DFT results

With PET-MAD-S 1.6 (machine-learned potential), we obtain for ordered Hf₀.₅Zr₀.₂₅Ti₀.₂₅N (C2/m, no. 12) (-3% biaxial strain in the (100) plane) an energy relative to the unstrained cell of 24.87 meV/atom and a mean in-plane stress, positive in tension of -12.09 GPa.
Calculations on As1 Ba2 Ga1 Pd6 (R3̄m, no. 166) (-0.5% uniaxial strain along [0001]) with r2SCAN+rVV10 yield an energy relative to the unstrained cell of 0.136 meV/atom and a uniaxial stress, positive in tension of -0.340 GPa.